Computed values

Within HSE, a substitutional magnesium impurity at the silicon site adjacent to a fluorine interstitial defect in 4H-SiC (P63mc) (4H polytype, charge 0, spin 1/2, on the quasi-cubic site of Si, about Cs symmetry, nucleus: C with 4 Si at 1.87 to 1.90 Å, 2.8 Å from the atom with the most spin, mean of 2 alike) is found to have a principal ¹³C hyperfine value (smallest in size) of 7.94 MHz, a principal ¹³C hyperfine value (middle in size) of 8.05 MHz, a principal ¹³C hyperfine value (largest in size) of 24.5 MHz and a core-polarization part of the isotropic ¹³C hyperfine coupling of -5.72 MHz.

A substitutional magnesium atom adjacent to interstitial carbon in diamond (C) (charge -1, spin 1/2, about Cs symmetry, nucleus: C with 3 C at 1.34 to 1.41 Å, part of the defect and with the most spin) was studied in HSE, where its principal ¹³C hyperfine value (smallest in size) equals 5.67 MHz, its principal ¹³C hyperfine value (middle in size) equals 7.69 MHz, its principal ¹³C hyperfine value (largest in size) equals 246 MHz and its core-polarization part of the isotropic ¹³C hyperfine coupling equals -95.0 MHz.